Relaxed structures from a DFT study of an As dangling bond (backed by two Ga and one In) near the interface of Al2O3 on In0.5Ga0.5As(110)

They can include metastable forms and reference structures, such as a clean host or a free molecule. Learned potentials proposed many of the starting structures, and made any amorphous part.

A reaction's end (Al60As54FGa30H4In24O90, net moment 1 μB), relaxed in r2SCAN under constraints:
263
Lattice="11.849 0 0 0 12.4576 0 0.4713 -0.3127 30.4117" pbc="T T T"
As 1.617 4.073 0.149
As 1.611 8.177 0.185
As 7.362 8.256 0.158
As 1.58 12.352 0.327
As 7.824 4.148 0.427
Ga 3.068 6.127 0.482
Ga 9.085 1.909 0.624
Ga 8.904 6.459 0.651
Ga 8.929 10.047 0.701
Ga 2.699 2.016 0.847
Ga 2.713 10.24 0.829
As 7.729 12.285 0.793
H 8.521 12.303 2.084
In 0.195 4.076 2.359
In 0.254 8.172 2.431
In 6.046 8.154 2.439
In 6.096 4.103 2.47
In 0.134 12.296 2.513
As 10.461 1.979 2.645
As 4.423 2.056 2.593
As 4.417 6.104 2.572
As 10.419 6.154 2.563
As 4.389 10.193 2.617
As 10.412 10.185 2.644
In 5.819 12.342 2.671
As 1.664 4.037 4.577
As 7.625 4.017 4.613
Ga 3.1 6.072 4.649
Ga 8.998 6.1 4.626
As 1.715 8.138 4.616
As 7.592 8.15 4.582
Ga 8.953 10.222 4.649
As 1.7 12.316 4.635
Ga 8.966 1.932 4.655
Ga 3.036 1.972 4.672
Ga 3.044 10.226 4.699
As 7.566 12.313 4.662
As 4.399 1.922 6.744
As 10.319 1.903 6.74
In 6.026 3.983 6.707
In 11.917 3.984 6.66
As 4.415 6.045 6.732
As 10.322 6.06 6.718
In 6.01 8.123 6.682
In 11.919 8.134 6.655
As 4.42 10.21 6.747
As 10.323 10.217 6.703
In 11.927 12.294 6.692
In 6 12.303 6.763
Ga 3.003 1.896 8.797
Ga 8.964 1.881 8.834
As 1.628 3.96 8.779
As 7.6 3.95 8.815
Ga 3.011 6.028 8.767
Ga 8.959 6.034 8.798
As 1.65 8.111 8.751
As 7.598 8.11 8.776
Ga 3.019 10.185 8.787
Ga 8.958 10.191 8.766
As 1.654 12.266 8.788
As 7.596 12.268 8.838
As 4.398 5.99 10.809
In 5.981 8.071 10.845
In 11.903 8.085 10.832
As 4.399 10.155 10.84
As 10.297 10.168 10.835
As 4.359 1.859 10.876
In 5.982 3.91 10.886
In 11.901 3.925 10.887
As 10.3 6.003 10.89
In 11.91 12.243 10.872
In 5.962 12.256 10.894
As 10.291 1.852 10.951
Ga 8.839 10.168 12.833
Ga 3.068 5.969 12.871
Ga 8.888 5.964 12.94
As 1.688 8.037 12.879
As 7.541 8.05 12.949
Ga 3.061 10.118 12.909
As 1.693 12.194 12.936
Ga 3.032 1.839 12.971
Ga 8.888 1.829 13.033
As 1.673 3.912 12.957
As 7.516 3.902 13.026
As 7.482 12.238 13.029
In 11.79 7.996 14.824
As 10.248 10.079 14.794
In 11.824 12.142 14.903
As 10.242 5.906 14.995
As 4.352 5.973 14.98
As 4.401 10.081 15.003
As 4.371 1.848 15.1
As 10.376 1.822 15.075
In 11.948 3.924 15.056
In 5.997 8.006 15.081
In 5.982 3.889 15.183
In 5.977 12.203 15.243
Ga 2.59 6.259 16.69
Ga 2.679 9.871 16.741
Ga 2.714 1.918 16.924
Ga 8.969 9.983 16.879
As 1.613 12.156 16.937
Ga 8.926 5.801 17.107
As 1.055 8.089 17.096
As 7.896 12.199 17.081
As 7.804 3.589 17.172
As 7.548 7.896 17.227
As 1.447 4.134 17.29
Ga 9.666 1.738 17.476
H 3.485 9.459 18.142
O 3.626 6.625 18.255
O 10.37 10 18.258
H 7.029 3.824 18.43
O 10.824 2.899 18.522
O 3.282 1.513 18.784
O 10.492 0.559 18.94
O 9.906 5.54 18.903
F 6.126 1.684 19.061
Al 11.345 4.528 19.176
Al 10.998 11.389 19.161
Al 2.089 0.163 19.28
O 5.032 4.035 19.335
Al 3.876 8.079 19.311
Al 3.946 5.437 19.508
O 5.269 9.211 19.544
Al 7.053 8.563 19.646
O 8.106 9.968 19.635
Al 9.767 9.173 19.74
O 0.799 11.243 19.745
Al 3.783 2.82 19.833
O 8.778 7.741 19.891
Al 11.202 1.888 19.999
O 6.371 11.683 20.029
O 2.726 4.282 20.143
O 3.246 11.33 20.146
O 1.131 1.416 20.268
Al 8.962 6.108 20.306
O 2.282 8.431 20.252
O 0.636 5.777 20.389
O 4.585 6.81 20.412
Al 4.95 10.771 20.368
Al 1.932 10.163 20.511
Al 6.385 0.934 20.589
O 7.322 5.493 20.624
Al 6.244 4.087 20.663
O 11.295 8.617 20.664
O 10.119 10.827 20.724
Al 8.064 11.3 20.738
O 11.009 3.668 20.791
Al 0.8 7.479 20.856
O 8.139 0.619 20.991
O 6.35 2.562 21.424
O 6.747 8.101 21.422
O 3.603 2.239 21.509
Al 1.638 4.716 21.482
Al 5.884 6.539 21.601
O 10.689 1.235 21.655
Al 1.932 1.845 21.788
O 5.266 0.445 21.912
O 5.229 4.837 21.853
O 9.847 6.01 21.888
Al 11.207 10.042 21.957
O 1.226 10.048 22.126
O 4.993 10.28 22.115
Al 9.01 1.489 22.192
Al 10.256 4.287 22.271
O 7.792 10.597 22.39
O 1.217 3.267 22.498
Al 6.481 9.385 22.586
O 8.85 3.216 22.654
O 2.591 5.573 22.693
O 0.583 7.191 22.684
Al 5.068 2.105 22.788
O 1.463 0.561 22.927
Al 11.509 0.502 23.033
Al 10.647 7.247 22.996
O 5.185 6.781 23.196
O 10.437 8.975 23.169
Al 4.803 11.761 23.176
Al 4.288 5.191 23.339
O 11.071 11.325 23.286
O 8.978 0.528 23.69
O 11.233 4.491 23.706
Al 1.979 9.794 23.7
O 4.366 3.529 23.948
Al 1.957 6.749 23.906
O 2.893 8.313 23.856
O 4.163 0.878 24.034
O 6.532 2.031 23.987
Al 7.983 11.492 23.956
Al 7.678 3.363 24.117
O 3.207 11.047 24.113
O 6.161 8.879 24.22
O 6.276 11.789 24.168
O 11.237 1.643 24.34
Al 0.538 3.07 24.281
Al 2.445 0.618 24.431
Al 4.529 7.8 24.43
O 7.036 4.848 24.615
O 10.165 6.793 24.622
Al 10.73 10.128 24.59
O 2.122 2.303 24.903
O 3.587 6.134 24.898
O 0.716 9.789 24.902
O 8.883 10.363 24.96
Al 6.062 0.775 25.247
Al 9.577 1.355 25.211
Al 11.281 5.414 25.259
O 8.9 2.993 25.362
O 0.929 6.497 25.393
Al 3.768 2.859 25.462
O 12.14 3.909 25.845
Al 6.588 8.589 25.917
O 2.134 -0.09 26.026
O 7.769 0.509 25.951
Al 3.354 11.09 25.956
O 7.564 7.094 26.069
Al 9.315 7.102 26.157
O 4.852 8.259 26.151
O 5.01 1.84 26.319
Al 6.904 5.384 26.25
O 4.955 11.493 26.315
O 10.794 10.377 26.375
Al 3.813 5.677 26.614
O 3.049 4.043 26.674
O 10.248 5.718 26.761
O 2.544 9.779 26.814
Al 0.677 10.012 26.758
Al 9.008 10.168 26.791
O 10.151 1.466 26.871
O 5.413 5.507 27.017
O 7.168 9.884 26.959
Al 1.223 6.886 27.144
Al 9.032 3.114 27.152
Al 1.388 3.727 27.218
O 9.484 8.434 27.296
O 2.94 7.027 27.437
O 7.77 4.375 27.466
Al 3.761 8.64 27.529
O 12.187 8.344 27.587
Al 7.944 0.394 27.715
Al 5.772 10.795 27.712
Al 1.805 0.398 27.771
O 0.991 2.042 27.798
O 0.801 5.324 27.94
O 0.533 11.541 27.931
O 9.109 11.531 27.991
Al 4.969 1.278 28.07
Al 11.135 1.917 28.237
O 6.303 -0.052 28.294
O 3.41 0.611 28.32
O 8.077 2.048 28.25
O 10.443 3.564 28.316
Al 10.913 5.262 28.343
O 4.752 9.644 28.519
Al 10.703 8.305 28.625
Al 6.979 3.378 28.82
Al 10.763 11.54 28.779
O 5.453 2.649 28.988
O 10.551 6.649 29.355
O 10.732 0.772 29.505
O 10.614 9.867 29.494
H 4.608 5.82 29.745

A reaction's end (Al60As54FGa30H4In24O90, net moment 1 μB), relaxed in r2SCAN:
263
Lattice="11.849 0 0 0 12.4576 0 0.4713 -0.3127 30.4117" pbc="T T T"
As 1.634 4.111 0.135
As 1.614 8.213 0.171
As 7.349 8.265 0.161
As 1.621 12.413 0.3
As 7.815 4.15 0.44
Ga 3.078 6.169 0.478
Ga 9.071 1.911 0.631
Ga 8.892 6.466 0.649
Ga 8.923 10.043 0.703
Ga 2.742 2.077 0.844
Ga 2.723 10.276 0.804
As 7.72 12.289 0.781
H 8.519 12.299 2.068
In 0.208 4.104 2.344
In 0.264 8.199 2.419
In 6.046 8.184 2.446
In 6.103 4.137 2.488
As 10.428 6.179 2.548
In 0.158 12.329 2.484
As 10.475 2.003 2.628
As 4.44 2.089 2.607
As 4.421 6.136 2.572
As 4.391 10.227 2.602
As 10.43 10.217 2.626
In 5.828 12.37 2.67
Ga 8.988 1.968 4.644
As 1.676 4.073 4.566
As 7.651 4.055 4.611
Ga 3.111 6.107 4.646
Ga 9.02 6.139 4.618
As 1.729 8.173 4.603
As 7.615 8.192 4.572
Ga 8.976 10.264 4.637
As 1.714 12.351 4.619
As 7.587 12.351 4.649
Ga 3.047 2.008 4.676
Ga 3.057 10.261 4.689
In 11.943 8.179 6.647
As 10.347 1.945 6.724
As 4.42 1.964 6.741
In 6.047 4.024 6.697
In 11.94 4.029 6.656
As 4.44 6.09 6.719
As 10.347 6.105 6.707
In 6.036 8.168 6.675
As 4.443 10.253 6.732
As 10.349 10.262 6.689
In 0.105 12.336 6.687
In 6.022 12.346 6.749
As 1.682 8.163 8.735
Ga 3.032 1.947 8.803
Ga 8.996 1.932 8.816
As 1.661 4.013 8.769
As 7.632 4.001 8.793
Ga 3.042 6.082 8.754
Ga 8.987 6.087 8.786
As 7.627 8.163 8.766
Ga 3.052 10.236 8.779
Ga 8.989 10.243 8.753
As 1.685 12.316 8.783
As 7.627 12.32 8.813
As 4.435 6.054 10.79
In 6.02 8.134 10.842
In 11.939 8.145 10.817
As 4.433 10.217 10.832
As 10.336 10.228 10.817
As 4.39 1.919 10.883
As 10.334 1.91 10.924
In 6.012 3.97 10.859
In 11.94 3.984 10.881
As 10.339 6.062 10.87
In 5.996 12.319 10.864
In 11.952 12.3 10.876
Ga 8.888 10.233 12.819
As 1.717 3.984 12.947
Ga 3.108 6.039 12.852
Ga 8.938 6.025 12.925
As 1.729 8.106 12.857
As 7.589 8.114 12.941
Ga 3.099 10.184 12.908
As 1.73 12.264 12.948
Ga 3.07 1.909 12.994
Ga 8.939 1.902 13.003
As 7.561 3.968 12.979
As 7.534 12.307 12.977
In 11.844 8.087 14.808
As 10.303 10.166 14.783
In 11.878 12.237 14.94
As 10.422 1.928 15.046
As 4.391 6.036 14.954
As 10.32 5.978 14.964
As 4.433 10.148 15.002
As 4.409 1.931 15.13
In 6.039 3.966 15.148
In 12.028 3.99 15.069
In 6.029 8.072 15.063
In 5.999 12.282 15.139
Ga 2.628 6.312 16.67
Ga 2.743 9.94 16.785
Ga 9.002 10.046 16.84
As 7.94 -0.159 16.969
Ga 2.822 1.981 17.049
As 1.681 12.231 16.974
As 7.862 3.739 17.074
Ga 9.002 5.9 17.076
As 1.104 8.152 17.082
As 7.593 7.971 17.2
As 1.52 4.173 17.315
Ga 9.651 1.87 17.429
O 3.664 6.651 18.235
H 3.526 9.543 18.171
H 7.103 12.144 18.209
O 10.373 10.066 18.25
O 10.889 2.919 18.476
O 3.41 1.512 18.913
O 9.99 5.6 18.857
O 10.407 0.594 18.97
O 5.167 4.103 19.133
Al 11.383 4.536 19.17
Al 10.994 11.449 19.163
Al 2.13 0.195 19.325
Al 4.014 5.368 19.388
Al 3.887 7.989 19.395
Al 7.095 8.515 19.649
O 5.267 9.12 19.564
O 8.088 9.976 19.635
Al 9.795 9.191 19.706
O 0.781 11.258 19.766
O 8.834 7.762 19.87
Al 11.153 1.92 19.985
Al 4.094 2.767 20.008
O 6.268 11.645 20.038
F 8.111 3.276 20.177
O 2.905 4.203 20.186
Al 8.972 6.104 20.237
O 3.23 11.292 20.188
O 1.085 1.415 20.26
O 2.294 8.406 20.265
Al 6.519 3.974 20.38
O 0.723 5.723 20.363
O 7.278 5.65 20.435
Al 4.895 10.652 20.382
O 4.558 6.674 20.454
Al 1.895 10.137 20.502
O 5.792 2.306 20.561
O 11.339 8.626 20.63
O 10.099 10.828 20.738
Al 6.281 0.708 20.831
O 10.977 3.664 20.772
Al 0.814 7.434 20.843
Al 8.137 11.242 20.795
O 8.019 0.556 21.131
O 6.761 8.052 21.405
Al 1.752 4.673 21.45
Al 5.966 6.407 21.525
O 10.633 1.245 21.659
O 3.499 2.19 21.669
Al 1.826 1.841 21.796
O 5.56 4.577 21.88
O 9.825 5.995 21.852
Al 11.22 10.017 21.95
O 5.162 0.383 22.09
O 1.227 10.014 22.137
O 4.99 10.208 22.133
Al 8.971 1.522 22.203
Al 10.202 4.268 22.247
O 7.778 10.548 22.41
O 1.16 3.288 22.5
Al 6.487 9.305 22.577
O 8.779 3.22 22.722
O 2.693 5.499 22.682
O 0.596 7.112 22.663
Al 4.805 2.005 22.942
Al 11.423 0.488 23.05
O 1.382 0.561 22.96
Al 10.652 7.201 22.979
O 5.224 6.679 23.118
O 10.448 8.934 23.142
Al 4.428 5.075 23.291
O 11.045 11.293 23.283
Al 4.741 11.615 23.281
O 8.956 0.514 23.693
O 11.152 4.471 23.711
Al 1.973 9.695 23.706
O 6.45 1.998 23.848
O 2.908 8.223 23.824
Al 2.004 6.651 23.883
O 4.287 3.459 23.997
Al 7.966 11.468 23.965
Al 7.564 3.362 24.13
O 3.202 10.932 24.139
O 4.082 0.794 24.182
O 6.163 8.787 24.202
O 6.256 11.731 24.198
O 11.176 1.649 24.349
Al 0.477 3.075 24.275
Al 4.555 7.691 24.382
Al 2.331 0.63 24.477
O 10.144 6.787 24.614
Al 10.719 10.081 24.576
O 6.832 4.779 24.705
O 2.059 2.304 24.946
O 3.654 6.068 24.894
O 0.699 9.718 24.896
O 8.87 10.326 24.946
Al 5.999 0.734 25.247
Al 9.513 1.369 25.209
Al 11.25 5.401 25.251
O 8.787 2.986 25.381
O 0.936 6.444 25.365
Al 3.71 2.841 25.535
O 12.092 3.898 25.849
O 7.717 0.511 25.937
Al 6.559 8.552 25.914
O 2.041 -0.147 26.027
Al 3.311 11.078 25.972
O 7.53 7.052 26.077
Al 9.281 7.083 26.146
O 4.824 8.226 26.119
O 5.031 1.868 26.333
Al 6.834 5.366 26.33
O 4.917 11.506 26.312
O 10.777 10.358 26.357
Al 3.801 5.664 26.63
O 3.012 4.037 26.712
O 10.212 5.703 26.751
O 2.516 9.759 26.825
Al 0.653 9.986 26.754
Al 8.989 10.148 26.773
O 10.089 1.469 26.868
O 7.141 9.869 26.929
Al 1.195 6.862 27.118
Al 8.975 3.106 27.169
Al 1.34 3.714 27.225
O 5.374 5.524 27.15
O 9.452 8.418 27.281
O 2.906 7.012 27.42
O 7.73 4.367 27.517
Al 3.742 8.612 27.504
O 12.152 8.314 27.568
Al 7.917 0.384 27.703
Al 5.752 10.779 27.69
Al 1.754 0.371 27.796
O 0.946 2.024 27.801
O 0.76 5.315 27.935
O 0.495 11.507 27.948
O 9.081 11.518 27.965
Al 4.957 1.26 28.073
O 3.385 0.605 28.242
Al 11.089 1.906 28.231
O 6.281 -0.075 28.288
O 8.031 2.03 28.265
O 10.402 3.554 28.317
Al 10.874 5.252 28.336
O 4.737 9.621 28.486
Al 10.671 8.288 28.611
Al 10.725 11.523 28.777
Al 6.942 3.357 28.864
O 5.419 2.611 29.036
O 10.517 6.639 29.347
O 10.699 0.755 29.495
O 10.582 9.849 29.481
H 4.629 5.865 29.756

A reaction's end (Al60As54FGa30H4In24O90, net moment 1 μB), relaxed in r2SCAN:
263
Lattice="11.849 0 0 0 12.4576 0 0.4713 -0.3127 30.4117" pbc="T T T"
As 1.621 4.086 0.147
As 1.614 8.179 0.18
As 7.364 8.265 0.153
As 1.594 12.363 0.319
As 7.831 4.159 0.431
Ga 3.073 6.132 0.479
Ga 9.092 1.921 0.613
Ga 8.911 6.47 0.64
Ga 8.931 10.055 0.692
Ga 2.713 2.029 0.83
Ga 2.727 10.244 0.8
As 7.737 12.295 0.787
H 8.53 12.313 2.077
In 0.202 4.083 2.353
In 0.26 8.179 2.422
In 6.051 8.162 2.432
In 6.105 4.112 2.468
In 0.145 12.303 2.5
As 10.469 1.986 2.637
As 4.431 2.066 2.587
As 4.423 6.114 2.571
As 10.424 6.163 2.558
As 4.394 10.202 2.602
As 10.419 10.194 2.634
In 5.827 12.35 2.657
Ga 8.974 1.938 4.643
As 1.671 4.046 4.57
As 7.631 4.025 4.614
Ga 3.108 6.078 4.644
Ga 9.006 6.105 4.619
As 1.722 8.146 4.608
As 7.601 8.16 4.574
Ga 8.963 10.229 4.636
As 1.708 12.325 4.625
As 7.573 12.321 4.648
Ga 3.047 1.979 4.663
Ga 3.052 10.232 4.684
In 11.929 8.141 6.647
As 4.408 1.934 6.738
As 10.324 1.915 6.731
In 6.039 3.991 6.712
In 11.925 3.992 6.651
As 4.425 6.057 6.727
As 10.326 6.071 6.714
In 6.021 8.133 6.673
As 4.427 10.221 6.734
As 10.333 10.229 6.69
In 6.01 12.311 6.747
In 11.938 12.305 6.683
As 1.659 8.117 8.742
Ga 3.017 1.902 8.795
Ga 8.975 1.888 8.828
As 1.636 3.97 8.767
As 7.601 3.96 8.827
Ga 3.024 6.031 8.763
Ga 8.965 6.038 8.799
As 7.603 8.123 8.769
Ga 3.03 10.189 8.777
Ga 8.974 10.197 8.754
As 1.663 12.277 8.777
As 7.605 12.277 8.817
As 4.409 6.006 10.806
In 5.989 8.083 10.842
In 11.917 8.086 10.829
As 4.4 10.175 10.831
As 10.315 10.182 10.818
As 4.369 1.877 10.874
As 10.299 1.869 10.937
In 6 3.92 10.924
In 11.912 3.937 10.878
As 10.299 6.017 10.889
In 5.978 12.268 10.874
In 11.928 12.258 10.869
Ga 8.847 10.166 12.809
As 1.688 3.93 12.936
Ga 3.109 5.959 12.893
Ga 8.882 5.955 12.949
As 1.699 8.029 12.875
As 7.538 8.062 12.942
Ga 3.054 10.115 12.904
As 1.701 12.216 12.933
Ga 8.911 1.847 13.037
Ga 3.062 1.857 12.989
As 7.499 12.253 12.991
As 7.507 3.905 13.074
In 11.785 8 14.816
As 10.243 10.087 14.775
In 11.803 12.15 14.893
In 11.947 3.969 15.023
As 4.423 5.922 14.985
As 10.215 5.931 15.003
As 4.395 10.08 14.978
As 4.396 1.894 15.11
As 10.398 1.867 15.054
In 6.003 7.999 15.092
In 5.958 12.209 15.168
In 6.149 3.846 15.395
Ga 2.635 6.26 16.659
Ga 2.679 9.874 16.73
Ga 2.642 1.954 16.874
Ga 8.948 9.999 16.852
As 1.601 12.153 16.888
As 7.898 12.245 16.962
As 1.077 8.087 17.068
As 1.448 4.182 17.237
Ga 8.91 5.752 17.156
As 7.557 7.908 17.225
Ga 9.618 1.962 17.436
As 7.716 3.662 17.571
H 3.494 9.471 18.117
O 10.34 10.048 18.24
H 7.042 12.05 18.185
O 3.62 6.613 18.257
O 10.913 2.954 18.504
O 3.066 1.586 18.721
O 10.43 0.621 18.929
O 9.972 5.612 18.916
Al 10.943 11.451 19.144
Al 11.387 4.572 19.195
Al 2.01 0.186 19.254
O 5.087 4.043 19.308
Al 3.87 8.057 19.322
F 5.393 1.536 19.385
Al 3.967 5.399 19.494
Al 7.044 8.588 19.645
O 5.24 9.218 19.555
O 8.086 10.004 19.623
Al 9.761 9.205 19.723
O 0.755 11.25 19.704
Al 3.933 2.701 19.784
O 8.772 7.779 19.89
Al 11.175 1.921 19.992
O 2.781 4.223 20.127
O 3.212 11.351 20.136
O 6.332 11.68 20.118
O 2.274 8.444 20.24
O 1.072 1.389 20.303
Al 8.985 6.147 20.302
O 0.68 5.77 20.379
O 4.592 6.79 20.405
Al 4.9 10.759 20.396
Al 1.897 10.178 20.48
Al 6.314 4.104 20.614
O 7.349 5.547 20.648
O 11.298 8.638 20.648
Al 6.332 0.906 20.723
O 10.096 10.848 20.722
O 10.983 3.689 20.787
Al 0.798 7.482 20.847
Al 8.063 11.303 20.765
O 8.111 0.628 20.991
O 6.399 2.576 21.413
O 6.735 8.133 21.416
O 3.621 2.211 21.499
Al 1.708 4.702 21.451
Al 5.908 6.541 21.589
O 10.651 1.263 21.653
Al 1.942 1.854 21.767
O 5.287 4.826 21.853
O 9.866 6.045 21.886
Al 11.201 10.065 21.947
O 5.272 0.464 22.041
O 1.218 10.076 22.112
Al 8.978 1.524 22.189
O 4.964 10.298 22.15
Al 10.254 4.315 22.267
O 7.776 10.614 22.414
O 1.234 3.282 22.486
Al 6.463 9.4 22.592
O 8.844 3.253 22.666
O 2.616 5.59 22.674
O 0.591 7.211 22.675
Al 5.054 2.148 22.81
O 1.458 0.587 22.935
Al 11.5 0.533 23.013
Al 10.657 7.272 22.996
O 5.188 6.801 23.177
O 10.441 8.999 23.166
Al 4.314 5.205 23.317
O 11.061 11.354 23.277
Al 4.783 11.761 23.255
O 8.951 0.558 23.69
O 11.237 4.514 23.697
Al 1.973 9.808 23.687
O 4.352 3.545 23.944
Al 1.967 6.757 23.888
O 2.892 8.329 23.852
O 6.528 2.073 23.996
Al 7.971 11.515 23.974
O 4.148 0.913 24.118
Al 7.675 3.405 24.121
O 3.194 11.063 24.128
O 6.159 8.889 24.227
O 6.268 11.8 24.229
O 11.226 1.668 24.329
Al 0.533 3.092 24.265
Al 2.419 0.644 24.449
Al 4.531 7.809 24.423
O 7.014 4.875 24.636
O 10.165 6.816 24.62
Al 10.729 10.156 24.586
O 2.102 2.327 24.92
O 3.601 6.147 24.889
O 0.715 9.814 24.896
O 8.884 10.387 24.967
Al 9.573 1.387 25.203
Al 6.071 0.827 25.254
Al 11.279 5.431 25.251
O 8.895 3.026 25.366
O 0.934 6.506 25.379
Al 3.768 2.85 25.455
O 12.125 3.924 25.837
Al 6.581 8.604 25.924
O 2.11 -0.077 26.039
O 7.77 0.545 25.962
Al 3.326 11.101 25.971
O 7.56 7.111 26.081
Al 9.311 7.12 26.153
O 4.845 8.273 26.151
O 5.032 1.875 26.347
Al 6.894 5.405 26.273
O 10.793 10.39 26.377
O 4.92 11.483 26.353
Al 3.814 5.687 26.605
O 3.053 4.053 26.664
O 10.247 5.737 26.757
O 2.53 9.784 26.828
Al 0.672 10.023 26.758
Al 9.005 10.182 26.793
O 10.148 1.49 26.866
O 5.408 5.533 27.046
O 7.163 9.899 26.969
Al 1.223 6.895 27.13
Al 9.024 3.128 27.157
Al 1.389 3.736 27.191
O 9.48 8.449 27.298
O 2.937 7.035 27.432
O 7.76 4.387 27.481
Al 3.757 8.647 27.531
O 12.182 8.349 27.581
Al 7.937 0.407 27.72
Al 5.761 10.797 27.729
Al 1.796 0.417 27.782
O 0.987 2.063 27.801
O 0.803 5.332 27.93
O 0.528 11.554 27.941
O 9.106 11.547 27.993
Al 4.97 1.29 28.084
Al 11.131 1.937 28.231
O 6.299 -0.046 28.306
O 3.401 0.645 28.329
O 8.077 2.059 28.263
O 10.434 3.582 28.321
Al 10.917 5.275 28.333
O 4.745 9.638 28.542
Al 10.702 8.314 28.619
Al 6.976 3.386 28.832
Al 10.759 11.554 28.776
O 5.455 2.648 29.027
O 10.552 6.658 29.354
O 10.73 0.79 29.503
O 10.613 9.877 29.491
H 4.622 5.83 29.753
